Calculated properties

1. Li<sub>2</sub>Mn<sub>2</sub>OSe<sub>2</sub> (I4/mmm, tetragonal): r2SCAN mass density 4.32 g/cm³, signed distance to the hull of all other phases (positive above) 39 meV/atom, cohesive energy 3.89 eV per atom
2. Li4Ni3FeO8 (C2/m): r2SCAN net magnetic moment μ 0.00 Bohr magnetons per atom
3. Mg<sub>2</sub>IrPt<sub>2</sub>Al (P4mm, tetragonal): r2SCAN net magnetic moment μ 0.00 Bohr magnetons per atom
4. La<sub>3</sub>Ni<sub>7</sub>B<sub>2</sub> (R-3m, rhombohedral): PBEsol+DMFT at 600 K with a fixed double counting, paramagnetic band gap of the paramagnetic state from DMFT 0.0 eV, correlation-induced mass enhancement calculated with DMFT 1.3, Sommerfeld coefficient γ per formula unit from DMFT 25.0 mJ/(mol K²), maximum root-mean-square z component of the instantaneous local moment in DMFT 1.04 Bohr magnetons, largest long-time local moment (z component, paramagnetic DMFT) 0.1 Bohr magnetons
5. KLuHf<sub>2</sub>O<sub>6</sub> (Pmn2<sub>1</sub>, orthorhombic): PBE E<sub>f</sub> -3.17 eV per atom
6. PtSnS (R3, rhombohedral): HSE06 computed E<sub>g</sub>^dir 1.57 eV
7. MgIn2F4 (I4/mmm): r2SCAN optical dielectric constant calculated with r2SCAN 4.25
8. LiTlCa<sub>2</sub>O<sub>4</sub> (I4/mmm, tetragonal): r2SCAN computed E<sub>g</sub>^dir 1.78 eV
9. KZnCrO<sub>3</sub> (R3m, rhombohedral): r2SCAN (remark: the magnetic order is undecided) max. atomic moment 2.50 Bohr magnetons, net magnetization 0.49 T, energy of the lowest non-ferromagnetic order relative to the ferromagnetic state 0.0 meV per magnetic atom
10. Ac<sub>4</sub>S<sub>3</sub>F<sub>2</sub> (R-3m, rhombohedral): r2SCAN+rVV10 computed E<sub>gap</sub> 0.00 eV
11. Fe<sub>4</sub>F<sub>13</sub> (Cm, monoclinic): PBE+U net magnetic moment μ 0.06 Bohr magnetons per atom
12. RbWCl<sub>4</sub> (P4/mmm, tetragonal): r2SCAN+U+rVV10 max. atomic moment 1.85 Bohr magnetons, net magnetization 0.00 T, energy of the lowest non-ferromagnetic order relative to the ferromagnetic state -123.4 meV per magnetic atom
13. K<sub>2</sub>ZnTe<sub>2</sub> (I4/mmm, tetragonal): an optimally tuned hybrid (PBE-based) tuned short-range Hartree–Fock exchange fraction 46.8 %, position variance ⟨r²⟩ − ⟨r⟩² of the tuning Wannier function 2.88 Å²
14. Cu<sub>6</sub>ZrWS<sub>8</sub> (F-43m, cubic): r2SCAN average volume per atom 20.8 A^3/atom
15. CsSbCl6 (R-3): r2SCAN computed E<sub>gap</sub> 2.45 eV
16. Cs6NaSbTe (P-6): r2SCAN mass density 3.21 g/cm³, signed distance to the hull of all other phases (positive above) 36 meV/atom, cohesive energy 1.73 eV per atom
17. K3W4O12 (P4/mmm): PBEsol mass density 7.38 g/cm³, density of states at the Fermi level 0.18 per eV per atom
18. zinc-blende quicklime: r2SCAN computed E<sub>g</sub>^dir 4.39 eV [measured: CaO (NaCl structure, Fm-3m): smallest direct gap 6.88 eV (2 K, at X)]
19. CaBeO<sub>2</sub> (P3<sub>1</sub>21, trigonal): r2SCAN E<sub>f</sub> -3.06 eV per atom
20. Ba<sub>2</sub>BiTaO<sub>6</sub> (R-3, rhombohedral): r2SCAN net magnetic moment μ 0.00 Bohr magnetons per atom
21. GaAl3O6 (R3): PBE compression modulus 222 GPa
22. HfGe (Fm-3m, cubic): r2SCAN+rVV10 E<sub>f</sub> -0.70 eV per atom
23. Lu3BiO6 (Cmc21): r2SCAN mass density 10.10 g/cm³, signed distance to the hull of all other phases (positive above) 122 meV/atom, cohesive energy 6.33 eV per atom
24. KAu<sub>3</sub>Se<sub>2</sub> (P-3m1, trigonal): HSE06 net magnetic moment μ 0.00 Bohr magnetons per atom